Calculated properties

DFT (r2SCAN) gives the zinc germanium nitride (11-20) surface (R3m) (slab thickness = 4.8 Å) an E_vac − E_CBM of 4.98 eV.
EAM (force field) predicts that the Ta2MoPd (110) surface (P4/mmm) (slab thickness = 6.9 Å) has a specific surface energy of 1.94 J/m2.
hybrid DFT (HSE06) predicts that ordered Al0.375In0.625P (C2/m) (remark: doubtful: it includes the strain energy of another functional's geometry) has an E_f of -0.07 eV per atom.
r²SCAN+SOC gives the YZr5N6 (010) surface (C2/m) (slab thickness = 9.7 Å) a N(E) within ~0.2 eV of E_F of 0.341 states/eV per atom.
optB88-vdW gives the Cd2HgTe3 (010) surface (Cc) (slab thickness = 13.8 Å) a VBM depth below vacuum of 5.25 eV.
LDA+U+SOC predicts that CaC2-type barium peroxide has a computed largest energy gap near the Fermi level of 1.984 eV and a computed energy of the lowest unoccupied state relative to the highest occupied state of 1.984 eV.
SCAN+rVV10 gives the IrPt2B2 (001) surface (C2/m) (slab thickness = 10.8 Å) an E_vac − E_F of 5.17 eV.
DFT (LDA) predicts that Cu3ScIn2O6 (C2/m) (remark: doubtful: it includes the strain energy of another functional's geometry) has an energy of mixing ΔE_mix (reference states: CuInO2 and CuScO2, both in space group R-3m) of 24.88 meV atom⁻¹.
r²SCAN+SOC predicts that a neutral tungsten vacancy defect in ZrW2MoS8 (Cm) (cell size N_atoms = 24) (remark: doubtful: the average over energy may be far from the value at the Fermi level itself, and can even change the other way) has a N(E) within ~0.4 eV of E_F of 0.390 states/eV per atom.
hybrid DFT (HSE06) predicts that a neutral sulfur vacancy defect (site 2 of 3) in FeMn2S4 (Cm) (vs. pure elements, 28 atoms/cell) (remark: doubtful: it includes the strain energy of another functional's geometry) has a formation energy of 2.56 eV.
DFT (PBEsol) gives Ru3Co (P63/mmc) a N(E) within ~0.2 eV of E_F of 0.931 states/eV per atom.
hybrid DFT (HSE06) gives the (100) surface of Sc3PdGe3 (C2/m) (9.5 Å film) (remark: doubtful: it includes the strain energy of another functional's geometry) a specific surface energy of 1.54 J/m2.
OFR2 gives a neutral scandium-on-copper antisite defect (site 3 of 3) in CaSc2Cu9 (C2/m) (vs. pure elements, 36 atoms/cell) (remark: doubtful: it includes the strain energy of another functional's geometry) a formation energy of 0.47 eV.
DFT (r2SCAN) predicts that the (100) surface of TiMoCu (P4/nmm) (7.8 Å film) has an E_vac − E_F of 3.62 eV.
hybrid DFT (HSE06) predicts that the (100) surface of LaZrSi (P4/nmm) (6.4 Å film) has an E_vac − E_F of 3.40 eV.
PET-OMat-S (machine-learned potential) gives Au3Ge2 (P-1) a volume of 19.5 Å3/atom.
vdW-DF2 predicts that a neutral zinc vacancy defect (12-fold site) in NiAg2Zn5 (I4/mmm) (cell size N_atoms = 32) has a N(E) within ~0.4 eV of E_F of 0.272 states/eV per atom.
hybrid DFT (HSE06) predicts that the BaPt4Si4 (001) surface (I4/m) (slab thickness = 4.6 Å) has a computed band-gap energy of 0.00 eV.
evGW@r²SCAN predicts that a neutral hydrogen vacancy defect (site 3 of 5) in InNH5OF4 (P-1) (cell size N_atoms = 24) (remark: doubtful) has a computed largest energy gap near the Fermi level of 7.232 eV.
r²SCAN+rVV10 predicts that Ta substituting for Sn in SnSb2Te4 (R-3m) (1 in 4) has a unit-cell parameter a of 4.334 Å, a c-axis length of 41.52 Å, a mean dopant-site bond length (CN = 6) of 2.875 Å and a relative change in mean atomic volume of -1.285 %.
hybrid DFT (HSE06) predicts that the Mg3ZrAu2 (110) surface (Pmc21) (slab thickness = 4.0 Å) (remark: doubtful: it includes the strain energy of another functional's geometry) has a specific surface energy of 1.17 J/m2.
hybrid DFT (HSE06) predicts that the Fe2CoPtB2 (110) surface (Fmm2) (slab thickness = 5.5 Å) has a N(E) within ~0.2 eV of E_F of 0.275 states/eV per atom, a spin polarisation of the electronic states near the Fermi level of 0.25 % and a highest spin magnetic moment among all atomic sites of 3.208 μB.
DFT (r2SCAN) gives AIS (R3m) a unit-cell parameter a of 3.825 Å and a c-axis length of 20.76 Å.
MS-PBEl predicts that Mn6GeGa (Amm2) has a N(E) within ~0.4 eV of E_F of 0.680 states/eV per atom, a spin polarisation of the electronic states near the Fermi level of 9.25 % and a highest spin magnetic moment among all atomic sites of 2.421 μB.